the gas-phase reaction B(OiPr)3 → B(OH)(OiPr)2 + propene | transition-state theory on ωB97M-V//PBE0-D3(BJ) (remark: not checked against measurements) | log10 of the high-pressure rate constant in s⁻¹ (200 °C): -15.0 | log10 of the high-pressure rate constant in s⁻¹ (300 °C): -9.9 | log10 of the high-pressure rate constant in s⁻¹ (400 °C): -6.3
amorphous InGaZnO4 (cooled at 3 K/ps), O atom (bonded to 1 In, 1 Ga and 1 Zn; 2.48 Å from the defect) at interstitial H (charge -1; as H on metal; nearest metals Ga at 1.6 Å, Zn at 1.8 Å, Zn at 2.5 Å, Ga at 2.6 Å and Zn at 2.7 Å) | DFT (r2SCAN) (remark: not checked against measurements; a learned potential made the glass; usually not the lowest form at this charge; without the cell's charged background, about 0.2 eV higher per unit of positive charge; with the core hole its sign may differ) | initial-state O 1s binding-energy shift (relative to its element's mean in the defect-free film): -0.84 eV | initial-state O 1s binding-energy shift (relative to the same atom without the defect): -0.31 eV
the gas-phase dissociation NbCl5(AsH3) → NbCl5 + AsH3 | r2SCAN-D4//ωB97X-D3(BJ) (remark: not checked against measurements) | bond dissociation energy at 0 K: 0.35 eV
lone Cu ad-atom on Al(110) | DFT (PBEsol) (remark: the same calculation in r2SCAN+rVV10 missed its lab check on metal adatoms; the adatom is metastable, as it's lower once it enters or rearranges the surface) | adsorption energy from the free atom (negative if bound): -4.066 eV
gaseous PN, name: phosphorus mononitride | CCSD(T)//ωB97X-D3(BJ) | vertical ionization energy: 11.85 eV
Al vacancy on Al-terminated D513 Cu2Al3(0001), lowest-energy displacement pattern found for the top atoms in the termination's own unit cell | DFT (r2SCAN) (remark: this method missed its lab check on pure metals' adatoms; this form of the face wouldn't be stable in equilibrium) | migration barrier: 0.91 eV | activation energy of diffusion, formation plus migration (stoichiometric crystal at 300 °C): 1.93 eV
gas-phase reaction AlH2F → AlHF + H | a collision-limit estimate on r2SCAN-D4//PBE0-D3(BJ) (remark: not checked against measurements) | log10 of an upper bound on the high-pressure rate constant in s⁻¹ (200 °C): -20.2 | log10 of an upper bound on the high-pressure rate constant in s⁻¹ (300 °C): -13.8 | log10 of an upper bound on the high-pressure rate constant in s⁻¹ (400 °C): -9.2
amorphous fluorinated silicon oxide (SiOF) with 7 at.% fluorine (simulation cell Si₃₆F₈O₆₈), reaction Si-F + HCl → Si-Cl + HF of one molecule with one Si-F bond, for one representative 1.58 Å bond, attacked Si with Si–F 1.58 Å and Si–O 1.60, 1.60 and 1.62 Å, leaving F bonded to 1 Si | r2SCAN+rVV10 (remark: this method missed its lab check on reaction energies; the glass is a bond-switching model) | reaction energy (from the free gas and the empty glass, with the by-product removed to the gas, negative if favourable): 0.66 eV
rutile (TiO₂), oxygen vacancy (V_O), charge 0, spin 1, about C1 symmetry, nucleus: O with 3 Ti at 1.87 to 2.03 Å, 2.03 Å from the atom with the most spin, the higher in isotropic coupling's size of 2 such | hybrid DFT (HSE06) | net p spin on the atom (in its PAW sphere): -0.008 electrons
third transition state in the aqueous cleavage of the Si-N bond of SiF3-NHSi(OH)3 (a cluster model of silicon nitride) by HF with H3O⁺, 3 further explicit waters, etchant at 1 mol/L, its parts already together, associative path; at this point: Si-O forms and H transfer | B3LYP-D4/C-PCM | Si-N distance (bond to the leaving group): 1.947 Å | magnitude of the imaginary frequency: 48 cm-1 | Si-O distance (forming bond): 3.211 Å | angle between the forming bond and the bond to the leaving group: 73 degrees
Y3Ni7B2 [P63/mmc], r2SCAN structure | r2SCAN + Boltzmann transport with a constant mean free path (remark: not checked against measurements) | transverse orbital magnetoresistance Δρ/ρ (averaged over three axes, with field times mean free path at 100 T nm): 3.7 % | transverse orbital magnetoresistance Δρ/ρ (averaged over three axes, with field times mean free path at 1000 T nm): 61 % | longitudinal orbital magnetoresistance Δρ/ρ (averaged over three axes, with field times mean free path at 100 T nm): 1.8 % | longitudinal orbital magnetoresistance Δρ/ρ (averaged over three axes, with field times mean free path at 1000 T nm): 24 %
rutile TiO₂–SiO₂ with (100) superlattice ordering, 2 and 2 cation planes in turn, stress-free, space group Pmn21 | DFT (PBEsol) (remark: not checked against measurements) | calculated band gap: 1.66 eV
amorphous indium zinc oxide with an atomic In:Zn ratio of 1:1, O atom (bonded to 3 In and 1 Zn; 3.21 Å from the defect) at an O vacancy (charge +2; the missing O was bonded to 4 In; nearest metals In at 2.1 Å, In at 2.3 Å, In at 2.3 Å, In at 2.6 Å and Zn at 3.0 Å) | LAK on r2SCAN geometries (remark: such values missed their lab check; a learned potential made the glass; the sign means little, as η is near 1) | quadrupole coupling C_Q of ¹⁷O: -1.73 MHz
GaP, ruthenium substituting for gallium (Ru_Ga), μi = μi(pure element) for every species | hybrid DFT (HSE06) (remark: a hybrid suits this metal reservoir poorly; not checked against measurements) | formation energy with Fermi level in mid gap: 1.64 eV | most stable charge with Fermi level in mid gap: 0.00 e | formation energy with Fermi level at valence band top (charge +1): 0.90 eV | formation energy with Fermi level at valence band top (charge 0): 1.64 eV | formation energy with Fermi level at valence band top (charge -1): 3.00 eV | formation energy with Fermi level at valence band top (charge -2): 5.13 eV
monolayer of MoS2, then modified (added O: 5.7 per nm²), recoil ejection of MoO6S from the surface, recoil group: whole MoO₆S, direction: outward normal, surface attachment: 1 Mo-O bond, depth of group's Mo below highest atom: 2.66 Å, cell: 1.40 nm², temperature: 0 K | DFT (r2SCAN) | length of its Mo-O bond to the surface (before the kick): 2.06 Å | Mo-S bond length within the group (before the kick): 2.77 Å | mean Mo-O bond length within the group (before the kick): 1.89 Å | mean O-S bond length within the group (before the kick): 1.50 Å | total Bader charge of the group (before the kick): -0.28 e | Bader charge of the kicked Mo (before the kick): 2.32 e
Cu/Au(111) (single adatom, 3% biaxial compression) | RPBE (remark: not checked against measurements) | hopping diffusion barrier in the easiest direction: 0.039 eV
porous OSG (SiCOH) network of composition Si₂₇C₁₈O₄₅H₅₄ with three Si atoms for every two methyl groups, reaction Si-CH3 + NH3 → Si-NH2 + CH4 of one molecule with one Si-CH3 bond, scission of a representative 1.84 Å bond, with 3 O and 1 C around the attacked silicon and 3 H and 1 Si around the leaving carbon, whose other bonds lie 109°, 111° and 112° from it | r2SCAN on r2SCAN+rVV10 geometries (remark: barely checked against measurements; the glass is a bond-switching model; probably about 0.2 eV too low, to judge by coupled cluster on molecules) | transition-state energy (relative to the free gas and the empty glass): 2.38 eV | activation barrier (from the molecule's lowest state beside the bond): 2.62 eV
Si(100)-(2×1):F with one F per dimer atom, etch step (*Ge)(*Si)SiF2 + F2(g) → (*Ge)SiF3 + *SiF (F2 breaking the Si-Si back bond; once the site has reacted with 1 F2; Ge in place of one of the site's Si neighbours), cell area 1.18 nm² | HSE06-D3(BJ)//r2SCAN+rVV10 (remark: not checked against measurements) | reaction energy (from the separated reactants to the product): -7.16 eV | reaction energy (from the separated reactants to the product, at the best site found): -7.53 eV
monoclinic HfO₂ [P2₁/c, no. 14], sodium substituting for hafnium (Na_Hf), net spin moment: 2 μB for charge +1, 1 μB for charge 0 | HISS (remark: the same atoms are lower as another defect; such values missed their lab check) | vertical emission energy if radiative (electron capture at charge +1): 3.76 eV
4H-SiC, iron interstitial defect (Feᵢ), lowest-energy structure taken separately for each charge | hybrid DFT (HSE06) (remark: not checked against measurements) | relaxation volume (charge +1, Fermi level at the valence band top): 9.2 Å³ | relaxation volume (charge +1, Fermi level at the conduction band bottom): 9.6 Å³ | slope of the formation energy with tensile biaxial strain in the (001) plane (charge +1, Fermi level at the valence band top): -304 meV/% | slope of the formation energy with tensile strain under uniaxial stress along [100] (charge +1, Fermi level at the valence band top): -120 meV/%
CO-covered Si-terminated TiSi(210) surface (cell axes b < c < a), supercell area of 0.97 nm² | RPBE//rev-vdW-DF2 (remark: not checked against measurements; at best metastable in rev-vdW-DF2; a forced packing, past saturation) | mean adsorption energy per adsorbate (negative if bound) (16.4 per nm²): 0.18 eV
alpha-Al₂O₃ [R3̄c, no. 167], antimony substituting for aluminum (Sb_Al), charge -3, spin 1/2, about C1 symmetry, nucleus: O with 3 Al at 1.80 to 1.86 Å and 1 Sb at 2.12 Å, 2.12 Å from the atom with the most spin | PBEsol on HSE06 geometries (remark: this charge is never the stable one) | isotropic ¹⁷O hyperfine coupling a: -59.4 MHz | axial ¹⁷O hyperfine coupling b (A∥ = a + 2b): -10.1 MHz | quadrupole coupling eQVzz/h of ¹⁷O: -1.65 MHz | net spin on the atom (in its Voronoi cell): 0.077 electrons
wurtzite AlN [P63mc], Ge on N's site, charge +1, spin 1, about Cs symmetry, nucleus: Al with 4 N at 1.86 to 2.28 Å and 1 Ge at 2.42 Å, 2.42 Å from the atom with the most spin | hybrid DFT (HSE06) (remark: the isotropic part lacks core polarization) | isotropic ²⁷Al hyperfine coupling a: -5.89 MHz | axial ²⁷Al hyperfine coupling b (A∥ = a + 2b): 6.82 MHz
free pair of neutral lithium and argon atoms, lowest-energy state found, separate α and β spatial orbitals | scalar-relativistic r2SCAN | net number of unpaired spins (0.25 Å apart): 1 | net number of unpaired spins (0.3 Å apart): 1 | net number of unpaired spins (0.35 Å apart): 1 | net number of unpaired spins (0.4 Å apart): 1 | net number of unpaired spins (0.45 Å apart): 1 | net number of unpaired spins (0.5 Å apart): 1
amorphous Ga-Zn oxide (Ga:Zn = 5:1), Ga atom (with a share of the trapped electrons; neighbours O at 1.88, 1.91 and 2.01 Å; nearest metal Ga at 2.64 Å; 1.57 Å from the defect) at an O vacancy (charge 0; the missing O was bonded to 3 Ga; nearest metals Ga at 1.6 Å, Ga at 1.6 Å, Ga at 2.3 Å, Ga at 3.3 Å and Ga at 3.7 Å) | HSE06 ΔSCF on r2SCAN geometries (remark: not checked against measurements; a learned potential made the glass) | core-level Ga 2p binding-energy shift (relative to its element's mean in the defect-free film): -0.47 eV
rutile TiO₂ with 3 substitutional Ga_Ti and 1 interstitial Ga in 16 formula units, minimum-energy configuration among those tried, relaxed to σ = 0, SG P1, ideal rutile axes a ≤ b, one domain, 0 K, constant strain | DFT (LDA) (remark: the same calculation in r2SCAN+rVV10 missed its lab check; the rutile cell can't hold a distortion that may lower it; undoped rutile TiO2 comes out much too soft) | permittivity between fields of ±1 MV/cm (along c): 52.2 | polarization induced by 1 MV/cm (along c, in the stiffer sense): 4.49 μC/cm² | energy density stored at 1 MV/cm (along c, in the stiffer sense): 2.24 J/cm³ | polarization induced by 1 MV/cm (along c, in the softer sense): 4.58 μC/cm² | energy density stored at 1 MV/cm (along c, in the softer sense): 2.30 J/cm³
bare Ru(0001), tricarbonyl(1,3-cyclohexadiene)ruthenium adsorbed on a full inhibitor layer of acetylacetone (enol) (bound by Hacac → C5H7O2* + ½ H2; 2.5 per nm²), less one molecule per cell,, 1.57 nm² cell, gas at 10 Pa | transition-state theory on rev-vdW-DF2//r2SCAN+rVV10 (remark: not checked against measurements; with estimated vibrations) | log10 of the equilibrium fractional coverage by the intact molecule, ignoring reactions (250 °C): 0.0
W, diffusion of tungsten-site magnesium via tungsten vacancies, path: the lowest for long-range travel | DFT (PBEsol) (remark: this method missed its lab check) | migration volume (positive if pressure raises the barrier): 0.6 Å³ | slope of the migration barrier with tensile biaxial strain in the (110) plane (minimum over orientations): -84 meV/% | slope of the migration barrier with tensile biaxial strain in the (110) plane (maximum over orientations): 62 meV/% | slope of the migration barrier with tensile strain under uniaxial stress along [100] (minimum over orientations): -9 meV/% | slope of the migration barrier with tensile strain under uniaxial stress along [100] (maximum over orientations): 0 meV/%
biaxially strained (−3.0%) clean Si(001)-(2×1), reaction Al (adatom) + Si (top layer) → Al (top layer) + Si (adatom) (an adatom's exchange into the top layer), 2.22 nm² supercell | HSE06-D3(BJ)//r2SCAN+rVV10 (remark: not checked against measurements) | reaction energy: 0.39 eV
amorphous In-Ga-Zn oxide (In:Ga:Zn = 3:1:1), O atom (bonded to 1 In and 2 Zn; 3.49 Å from the defect) at an O vacancy (charge 0; the missing O was bonded to 4 In; nearest metals In at 1.9 Å, In at 2.0 Å, In at 2.6 Å, In at 2.6 Å and In at 3.6 Å) | HSE06 on r2SCAN geometries (remark: such values missed their lab check; a learned potential made the glass) | quadrupole coupling C_Q of ¹⁷O: 2.62 MHz
bare Co(0001), inhibitor layer of (dimethylamino)trimethylsilane (bound by SiMe3(NMe2) → SiC5H14N* + ½ H2), 1.47 nm² cell | RPBE//r2SCAN+rVV10 (remark: r2SCAN+rVV10 missed its lab check on layers' densities and losses) | reaction energy per added molecule (from 0 to 0.7 per nm²): 1.02 eV | reaction energy per added molecule (from 0.7 to 1.4 per nm²): 1.36 eV | reaction energy per added molecule (from 1.4 to 2 per nm²): 1.55 eV | reaction energy per added molecule (from 2 to 2.7 per nm²): 3.17 eV
disordered RuO2 layer on Ru(0001), with 3.8 OH per nm² (a model of ruthenium's native oxide), reaction O-H* + RuO4 → O* and (RuO4·H)*, 1.57 nm² cell | rev-vdW-DF2//r2SCAN+rVV10 (remark: r2SCAN+rVV10 missed its lab check on barriers; a structure isn't fully relaxed; includes a rearrangement of the surface; its electronic state is in doubt; one patch of a glass that a learned potential made; other bonds change too) | activation barrier (from the adsorbed state): 0.95 eV